DFT results

## Mg2Fe3P in R-3m, neutral Fe vacancy (V_Fe), 24-atom cell, from the pure elements
mBEEF results
remark: not the ground state; doubtful: it includes the strain energy of another functional's geometry
E_f: 1.12 eV